First-principles data

KMgN2Sc (P-4m2, No. 115) (uniaxially strained by +2.4% along [001], zero transverse strain) was studied in PET-OMAD-S+D3(BJ) (machine-learned potential) (remark: without LO-TO splitting), where its highest-frequency Γ mode without LO–TO splitting equals 523 1/cm.